Calculated properties

HfCl₄ (hafnium(IV) chloride) (space group P2/c, No. 13) | r2SCAN+rVV10 (remark: doubtful: it includes the strain energy of another functional's geometry) | heat of formation: -2.2 eV/atom [experiment: formation enthalpy = -237 kcal/mol (298 K)]